HSE06 predicts that As on Hf's site in monoclinic HfO2 in P21/c (charge 0, spin 1/2, about C1 symmetry, nucleus: O with 1 As at 1.80 Å and 2 Hf at 2.16 to 2.21 Å, 1.8 Å from the atom with the most spin) (remark: this charge is never the stable one) has a p-orbital spin population in the atom's PAW sphere of 0.082 electrons.

HSE06 predicts that Cu<sub>Ti</sub> in anatase TiO<sub>2</sub> (charge 0, spin 3/2, about C2v symmetry, nucleus: O with 2 Ti at 1.88 to 1.96 Å and 1 Cu at 1.96 Å, 1.96 Å from the atom with the most spin, mean of 2 alike) (remark: a lower, rearranged state exists) has a p-orbital spin population in the atom's PAW sphere of 0.114 electrons.

HSE06 predicts that H<sub>i</sub> in sinoite (Si<sub>2</sub>N<sub>2</sub>O) (charge 0, spin 1/2, about Cs symmetry, nucleus: O with 2 Si at 1.62 Å, 2.34 Å from the atom with the most spin) (remark: this charge is never the stable one) has a p-orbital spin population in the atom's PAW sphere of 0.023 electrons.

HSE06 gives C<sub>O</sub>-V<sub>O</sub> in HfZrO<sub>4</sub> in Pc, No. 7 (polar orthorhombic phase, Hf and Zr in alternate (001) planes, charge +3, spin 1/2, on the O site with 1 Hf and 2 Zr at a mean 2.11 Å and the O site with 2 Hf and 1 Zr at a mean 2.11 Å, about C1 symmetry, nucleus: O with 2 Hf at 2.11 to 2.26 Å and 2 Zr at 2.15 to 2.29 Å, 2.64 Å from the atom with the most spin) a p-orbital spin population in the atom's PAW sphere of 0.014 electrons.

HSE06 gives V<sub>N</sub> in wurtzite AlN (charge 0, spin 1/2, about Cs symmetry, nucleus: N with 4 Al at 1.88 to 1.90 Å, 3.59 Å from the atom with the most spin, mean of 2 alike) a p-orbital spin population in the atom's PAW sphere of 0.013 electrons.

HSE06 predicts that F<sub>O</sub>-V<sub>Ga</sub> in monoclinic Ga<sub>2</sub>O<sub>3</sub> (charge +1, spin 3/2, on the Ga site with 4 O at a mean 1.84 Å and the O site with 3 Ga at a mean 1.91 Å, about Cs symmetry, nucleus: O with 3 Ga at 1.85 to 1.96 Å, 2.53 Å from the atom with the most spin, mean of 2 alike) (remark: the ground state is unsure) has a p-orbital spin population in the atom's PAW sphere of 0.076 electrons.

HSE06 gives B<sub>Si</sub>-Ge<sub>Si</sub> in quartz (SiO<sub>2</sub>) in P3<sub>2</sub>21, No. 154 (charge +1, spin 1, about C1 symmetry, nucleus: O with 1 B at 1.46 Å and 1 Si at 1.69 Å, with the most spin) (remark: HSE06, which gave the structure, may spread the hole too far) a p-orbital spin population in the atom's PAW sphere of 0.479 electrons.

HSE06 gives V<sub>Al</sub> in sapphire (Al<sub>2</sub>O<sub>3</sub>) (charge +3, spin 2, about C1 symmetry, nucleus: O with 1 O at 1.49 Å and 2 Al at 2.08 to 2.15 Å, 2.67 Å from the atom with the most spin) (remark: a lower, rearranged state exists; the state is in doubt; the ground state is unsure) a p-orbital spin population in the atom's PAW sphere of 0.068 electrons.

HSE06 predicts that C<sub>O</sub>-V<sub>O</sub> in bixbyite In<sub>2</sub>O<sub>3</sub> (charge +1, spin 1/2, about C1 symmetry, nucleus: O with 4 In at 2.15 to 2.30 Å, 2.95 Å from the atom with the most spin) (remark: this charge is never the stable one) has a p-orbital spin population in the atom's PAW sphere of 0.041 electrons.

HSE06 gives F<sub>N</sub> in hexagonal GaN (charge +1, spin 1/2, about Cs symmetry, nucleus: N with 4 Ga at 1.94 to 1.95 Å, 1.95 Å from the atom with the most spin) (remark: this charge is never the stable one) a p-orbital spin population in the atom's PAW sphere of 0.042 electrons.

HSE06 gives N<sub>O</sub> in C-type Y<sub>2</sub>O<sub>3</sub> (charge 0, spin 1/2, about C1 symmetry, nucleus: O with 4 Y at 2.26 to 2.33 Å, 3.04 Å from the atom with the most spin) a p-orbital spin population in the atom's PAW sphere of 0.023 electrons.

HSE06 predicts that Ga<sub>Zn</sub>-Zn<sub>Ga</sub> in InGaZnO<sub>4</sub> in P2/m, No. 10 (Ga and Zn ordered in rows, charge +1, spin 1/2, about C1 symmetry, nucleus: O with 1 Zn at 1.97 Å and 3 In at 2.17 to 2.19 Å, 2.92 Å from the atom with the most spin) has a p-orbital spin population in the atom's PAW sphere of 0.028 electrons.

HSE06 gives interstitial O in monoclinic ZrO2 in P21/c (charge -1, spin 1/2, about C1 symmetry, nucleus: O with 1 O at 2.04 Å and 3 Zr at 2.10 to 2.21 Å, 2.04 Å from the atom with the most spin) (remark: this charge is never the stable one) a p-orbital spin population in the atom's PAW sphere of 0.336 electrons.

HSE06 predicts that N<sub>i</sub> in beta-Si<sub>3</sub>N<sub>4</sub> in P6<sub>3</sub>/m, No. 176 (charge 0, spin 1/2, about Cs symmetry, nucleus: N with 3 Si at 1.71 to 1.74 Å, 2.73 Å from the atom with the most spin, mean of 2 alike) has a p-orbital spin population in the atom's PAW sphere of 0.007 electrons.

HSE06 gives V<sub>Hf</sub> in hafnon (HfSiO<sub>4</sub>) (charge +2, spin 1, about C2 symmetry, nucleus: O with 1 Si at 1.70 Å and 1 Hf at 2.34 Å, with the most spin, mean of 2 alike) (remark: the state is in doubt) a p-orbital spin population in the atom's PAW sphere of 0.697 electrons.

HSE06 predicts that V<sub>O</sub>-V<sub>O</sub> in α-quartz GeO<sub>2</sub> (charge +1, spin 1/2, about C1 symmetry, nucleus: O with 2 Ge at 1.73 to 1.76 Å, 3.88 Å from the atom with the most spin) (remark: this charge is never the stable one) has a p-orbital spin population in the atom's PAW sphere of 0.035 electrons.